Simulation summary

Formula, Theory, Energy of formation [eV/atom]
L21 ScPd2Ga, r2SCAN meta-GGA, -0.9